First-principles data

When SiGeSb₂Se₆ (space group R-3, rhombohedral) (ordered R-3 structure with 0% unlike-atom pairs) is calculated with HSE06+D3, the theoretical density is 5.023 g/cm³, the mean nearest-neighbor separation is 2.434 angstrom, the lattice parameter a is 6.717 angstrom and the c lattice constant is 41.53 angstrom.